Calculated properties

* B2TcV (Imma): r2SCAN density 7.57 g/cm³, energy above competing phases 16 meV/atom, cohesive energy 6.50 eV/atom, states at Fermi level 0.45 per eV per atom
* Li2LuScO4 (I-4m2): r2SCAN density 5.63 g/cm³, energy above competing phases 15 meV/atom, cohesive energy 6.06 eV/atom